First-principles data

Crystal & Space group & System & Theory & Remark & Result \\
\hline
CCHN adsorbed on Al/Ni-terminated NiAl(110) & - & - & optB88-vdW//rev-vdW-DF2 & the same calculation in rev-vdW-DF2 missed its lab check & formation energy (against CH4(g), NH3(g) and H2(g)) 3.53 eV \\
hydroxylated monoclinic HfO2(-111) with 2.3 terminal and 2.3 bridging OH/nm² & - & reaction O-H* + O-HfBr3* → (O)2HfBr2* + HBr (later ligand exchange; following O-H* + HfBr4 → O-HfBr3* + HBr; the grafted Hf is bonded to two O and one OH of the surface), 1.31 nm² simulation cell & r2SCAN+rVV10 & other bonds change too; the saddle may be that of another motion & H-Br distance at the transition state (a bond that the reaction forms) 1.44 Å; O-H distance at the transition state (a bond that the reaction breaks) 2.74 Å; Hf-Br distance at the transition state (a bond that the reaction breaks, shorter of two) 3.05 Å; Hf-Br distance at the transition state (a bond that the reaction breaks, longer of two) 3.85 Å; lower bound on the transition state's imaginary frequency 156 cm-1 \\
Si (silicon) & - & nearest-neighbor N_i–S_Si pair, spin magnetic moments of 0 and 1 μB in charge states +1 and 0, respectively & HISS & depends on the cell's size; from an extrapolated curve; such barriers missed their lab check, and real ones can be far lower & classical capture barrier from the configuration-coordinate curves (electron capture at charge +1) 0.00 eV \\
model native oxide of Mo: a-MoO3, 4.1 OH nm⁻² & - & tricarbonyl(cycloheptatriene)molybdenum adsorbed, cell footprint 1.46 nm², gas pressure set to 10 Pa & transition-state theory on optB88-vdW//r2SCAN+rVV10 & not checked against measurements; an electron probably moves on adsorption; one patch of a glass that a learned potential made & log10 of the equilibrium fractional coverage by the intact molecule, ignoring reactions (250 °C) -2.2 \\
Ag single atom on suspended monolayer h-BN containing a four-atom vacancy cluster (N + 3 nearest neighbours) & - & at its adsorption site & r2SCAN+rVV10 & this method missed its lab check & distance from the sheet's mid-plane 0.11 Å \\
monoclinic P21/c ZrO2 with 6.25% cation-site Ga doping and 1.56% of O sites vacant for charge compensation & - & Zr30Ga2O63 SQS supercell, one configuration, matched to the polar phase's (001) plane at -3% biaxial strain, own lowest-energy orientation & r2SCAN+rVV10 & not checked against measurements & shortest edge of the pseudocubic cell 4.899 Å; middle edge of the pseudocubic cell 5.103 Å; longest edge of the pseudocubic cell 5.417 Å \\
rock-salt MgO with 8 Ca for Mg in 16 formula units & - & one quasi-random cell, stress-free, space group P1 & DD-PBE0 on r2SCAN+rVV10 geometries & not checked against measurements & calculated band gap 6.74 eV \\
clean (101) surface of anatase TiO2 & - & ligand transfer O* + Hhfac → O-H* + hfac*, which hands hfac to a top Ti atom (originally bonded to 5 O), in-plane supercell area: 1.55 nm2 & RPBE//r2SCAN+rVV10 & not checked against measurements & activation barrier (from the adsorbed state) 0.12 eV; transition-state energy (relative to the separated reactants) 0.58 eV; reverse barrier 0.01 eV; overall barrier (largest rise from any state to a later one) 0.58 eV \\
Zn/Ge co-substituted wurtzite AlN with cation-site fractions of 25% Zn and 25% Ge & - & fully relaxed Al24Zn12Ge12N48 supercell, one special quasi-random structure & r2SCAN+rVV10 & - & mean Born effective charge of N (perpendicular to c) -2.55 e; mean Born effective charge of N (along c) -2.67 e \\
transition state in the aqueous cleavage of the Zn-O bond of Zn(OH)(H2O)2-OGa(OH)2(H2O) (a cluster model of an oxide of In, Ga, Zn or Sn, such as IGZO or ITO) by acid hydrolysis with H3O⁺ & - & 3 further explicit waters, etchant at 1 mol/L, hydrolysis; at this point: Zn-O breaks & ωB97M-V/SMD//B3LYP-D4 & - & intrinsic atomic orbital charge on the central Zn 1.57 e; intrinsic atomic orbital charge on the leaving O -0.88 e \\
transition state of the gas-phase abstraction Rh(EtCp)(chd) + H → Rh(cyclo[C(CH2CH2)CHCHCHCH])(chd) + H2 & - & doublet path; chd: 1,3-cyclohexadiene & ωB97X-D3(BJ) & - & magnitude of the imaginary frequency 1340 cm-1; total Hirshfeld charge on the first reactant's atoms 0.04 e; net spin population on the first reactant's atoms 0.62 \\
the gas-phase reaction AsH2(NH2) → AsH2 + NH2 & - & - & PBE0-D3(BJ) & not checked against measurements & bond dissociation enthalpy at 298 K 263.3 kJ/mol; reaction entropy at 298 K and 1 bar 147 J/(mol K) \\
anosovite-type tantalum(V) nitride & - & H_N, occupying 8f with 3 Ta neighbours at an average 2.01 Å & HSE06 hybrid DFT & a further charge may be stable & highest stable charge 2 e; lowest stable charge 0.00 e \\
F/a-Al2O3 at 7.2 F atoms nm⁻² & - & F atom (bonded to Al of the surface) of intact adsorbed NF3, θ = 0.90 nm⁻² & r2SCAN ΔSCF on r2SCAN+rVV10 geometries & not checked against measurements; one small patch, and a learned potential made the glass; the surface is metastable, as it has a lower form; partly dissociated, with a bond stretched by over 18%; at best metastable, as a reacted form is lower; less sure, as electrons probably drifted into a level that the hole pulls down & core-level F 1s binding-energy shift (relative to F bonded to N in gaseous NF3) -2.00 eV; final-state (screening) part of the F 1s shift (relative to F bonded to N in gaseous NF3) -2.48 eV \\
ZnInGaO4 & R3m & Be on In's site, ordered model, charge -1, Be relaxed off the site, no free-carrier scattering, 1e20 defects/cm³ & PBEsol (partly with r2SCAN force constants) + T-matrix and Boltzmann transport & the same calculation in r2SCAN missed its lab check on dopants that give free carriers; the defect's scattering is probably a little low; the real, disordered material conducts heat much less well & lattice thermal conductivity at 300 K (perpendicular to c) 20.3 W/(m K); lattice thermal conductivity at 300 K (along c) 16.4 W/(m K) \\
bare GaN(10-10) & - & etch step (*N)2(*NCl)GaCl → the surface without it + GaCl(g) (GaCl leaving; once the site has reacted with 1 Cl2), 0.99 nm² cell & RPBE//r2SCAN+rVV10 & not checked against measurements; it's only for a move to another site; the product is barely a minimum & reaction energy (to the adsorbed products, before desorption) 2.68 eV \\
gas-phase dissociation PO(OMe)⁺ → PO + OCH3⁺ (rearranged) & - & - & ωB97M-V//ωB97X-D3(BJ) & not checked against measurements & dissociation energy at 0 K 0.98 eV \\
Si2H6* + I* -> SiH3SiH2* + HI* step on the Si-terminated NbSi2(10-12) slab & - & - & RPBE//rev-vdW-DF2 & not checked against measurements & reaction energy (each species adsorbed separately) 0.84 eV \\
amorphous Ga-Zn oxide (Ga:Zn = 5:1) & - & Ga atom (bonded to 4 O at 1.82 to 1.86 Å) (the highest in coupling of 3 such), defect-free, quenched sample 1 & r2SCAN with semicore states & such values missed their lab check; a learned potential made the glass & quadrupole coupling C_Q of ⁷¹Ga 11.3 MHz \\
gas-phase reaction [Cd(OMe)2]2 → 2 Cd(OMe)2 & - & - & PBE0-D3(BJ) & not checked against measurements & dissociation enthalpy at 298 K 140.5 kJ/mol; reaction entropy at 298 K and 1 bar 159 J/(mol K) \\
R3m InGaZnO4 with 25% of the Zn atoms replaced by Y (3.1×10²¹ cm⁻³) & - & crystal with separate Ga and Zn layers, neutral dopants in a periodic supercell, undoped r2SCAN lattice parameters, without SOC & r2SCAN meta-GGA & not checked against measurements & number of free electrons per dopant 1 \\
gaseous Ti(NMe2)3 & - & name: tris(dimethylamido)titanium & binary-encounter-Bethe (BEB) theory on Hartree-Fock orbitals with an ωB97M-V threshold & not checked against measurements; Hartree-Fock's electronic state may differ from DFT's & total electron-impact ionization cross section at 50 eV 25.5 Å²; total electron-impact ionization cross section at 70 eV 27.1 Å²; total electron-impact ionization cross section at 100 eV 26.6 Å²; total electron-impact ionization cross section at 200 eV 21.3 Å²; total electron-impact ionization cross section at 500 eV 12.6 Å²; total electron-impact ionization cross section at 1000 eV 7.64 Å² \\
3C-silicon carbide & - & Ge_Si, with 1 × 10²⁰ cm⁻³ of charge-neutral defects & r2SCAN + T-matrix and Boltzmann transport & this method missed its lab check & mean phonon-defect scattering rate from the force-constant change alone (2 THz) 0.0015 ns⁻¹; mean phonon-defect scattering rate from the force-constant change alone (3 THz) 0.010 ns⁻¹; mean phonon-defect scattering rate from the force-constant change alone (4 THz) 0.048 ns⁻¹; mean phonon-defect scattering rate from the force-constant change alone (6 THz) 0.53 ns⁻¹; mean phonon-defect scattering rate from the force-constant change alone (8 THz) 4.7 ns⁻¹; mean phonon-defect scattering rate from the force-constant change alone (12 THz) 5.9 ns⁻¹ \\
alpha-bismuth telluride & - & C_i & HSE06 hybrid DFT & - & distance from the C atom to its nearest neighbour, Te (charge +4) 2.18 Å; distance from the C atom to its nearest neighbour, Te (charge +3) 2.08 Å; distance from the C atom to its nearest neighbour, Te (charge +2) 2.15 Å; distance from the C atom to its nearest neighbour, Te (charge -2) 2.11 Å \\